Calculated properties

diamond cubic elemental silicon (space group Fd-3m, No. 227), complex formed by Zn on a lattice site and Ga on a lattice site, charge 0, spin 1/2, about Cs symmetry, nucleus: Si with 4 Si at 2.35 to 2.36 Å, 2.35 Å from the atom with the most spin, mean of 2 alike by HSE06 (remark: probably depends on the cell's size; the isotropic part lacks core polarization) → isotropic ²⁹Si hyperfine parameter A_iso -1.09 MHz, ²⁹Si anisotropic hyperfine parameter b (with A∥ = a + 2b) -4.27 MHz
4H-SiC (space group P63mc), Ge on Si's site next to a vacancy of C, 4H polytype, charge -1, spin 1/2, on the hexagonal site of C and the hexagonal site of Si, about C1 symmetry, nucleus: Si with 4 C at 1.88 to 1.90 Å, 3.09 Å from the atom with the most spin by PBEsol on HSE06 geometries (remark: the isotropic part lacks core polarization) → isotropic ²⁹Si hyperfine parameter A_iso -31.6 MHz, ²⁹Si anisotropic hyperfine parameter b (with A∥ = a + 2b) -2.97 MHz
β-trisilicon tetranitride, As-on-Si substitution, charge -2, spin 1/2, about C1 symmetry, nucleus: Si with 4 N at 1.70 to 1.75 Å, 2.7 Å from the atom with the most spin by DD-PBE0 on HSE06 geometries (remark: this charge is never the stable one; the isotropic part lacks core polarization) → isotropic ²⁹Si hyperfine parameter A_iso -13.7 MHz, ²⁹Si anisotropic hyperfine parameter b (with A∥ = a + 2b) -1.38 MHz